Calculated properties

DFT-PBEsol gives Ti4Zr (I4/m) a calculated band gap of 0.0 eV.